Calculated properties

| formula | space group | system | theory | remark | result |
|---|---|---|---|---|---|
| intermetallic Mg₂PdAl | P6₃/mmc | - | r2SCAN meta-GGA | - | a 4.387 Å; lattice parameter c 8.642 Å; D_calc 4.196 g/cm^3; mean NN distance 2.699 Å |
| TiWInC (titanium tungsten indium carbide) | P6̄m2 | - | r2SCAN+SOC | - | formation energy from the elements -0.39 eV atom⁻¹ |
| CdSiPAs | I2₁2₁2₁ | - | HSE06 hybrid DFT | - | calculated Eg 1.86 eV |
| CsRbK₂I₄ (cesium rubidium potassium iodide) | P2/m | - | SevenNet-0 (machine-learned potential) | - | mean atomic volume 50.9 Å³/atom |
| intermetallic Zr₆HfAl | P6̄m2 | - | HSE06 hybrid DFT | - | wavenumber of the lowest-lying optical phonon at the Brillouin zone centre (negative if imaginary) 92.02 cm⁻¹ |
| Ga₂Al₂P₃As | P3m1 | - | DFT-LDA | - | formation energy from the elements -0.49 eV atom⁻¹ |
| intermetallic TaPtCoAl | P4mm | - | HSE06 hybrid DFT | doubtful: it includes the strain energy of another functional's geometry | formation energy from the elements -0.58 eV atom⁻¹ |
| Sr₃Al₂O₆ (strontium aluminum oxide) | I4/mmm | - | rigid-ion Morse (force field) | - | B0 120 GPa |
| Ge3Si6C | R3m | - | PET-OMAD-S (machine-learned potential) | - | mean atomic volume 18.6 Å³/atom |
| Ga₂Al₅As₂Sb₅ | R3m | +2.4% [0001] uniaxial strain | PET-OMat-S (machine-learned potential) | without LO-TO splitting | top zone-centre optical mode 336 cm⁻¹ |
| AlB₃N₄ | P4̄3m | -1% [110] uniaxial strain | PET-OMAD-S+D3(BJ) (machine-learned potential) | - | ΔE vs. the undeformed cell 1.273 meV per atom; uniaxial normal stress (compression negative) -6.105 GPa |
| K₂Cd₂SnTe₄ (potassium cadmium tin telluride) | C2/m | - | DFT (PBEsol) | - | modulus of rigidity (Hill average) 11.06 GPa; Hill Young's modulus EH 28.25 GPa; polycrystalline Poisson's ratio ν (Hill average) 0.277; speed of sound (longitudinal, polycrystalline) 2.654 km s⁻¹; polycrystalline transverse sound velocity 1.473 km s⁻¹ |
| Na₃GaP₂O₈ | C2/m | - | SevenNet-0+D3(BJ) (machine-learned potential) | without LO-TO splitting | top zone-centre optical mode 1140 cm⁻¹ |
| SrGeSeO₆ | P312 | - | SevenNet-l3i5 (machine-learned potential) | - | formation energy from the elements -1.60 eV atom⁻¹ |
| intermetallic Sr₂Ag | Pnnm | - | MACE-MPA-0 (machine-learned potential) | - | wavenumber of the lowest-lying optical phonon at the Brillouin zone centre (negative if imaginary) 39.64 cm⁻¹ |
| HgO (mercury oxide) | P3₂21 | - | SevenNet-0+D3(BJ) (machine-learned potential) | without LO-TO splitting | top zone-centre optical mode 535 cm⁻¹ |